{"formula": "W2Nb2VCr3C6", "sg": "Pm", "xc": "PBEsol", "remark": "doubtful: the cell and its end members may not have kept one structure", "ΔH_mix relative to WNbV2C3 (R3m) and WNbCr2C3 (R3m) [meV atom⁻¹]": -26.24}